Simulation summary

formula & space group & system & method & E$_{surf}$ [J/m^2] \\
\hline
Pd$_{4}$Au$_{3}$Al & No. 139 & (100) slab, film thickness 6.1 Å & GGA-PBEsol & 1.59 \\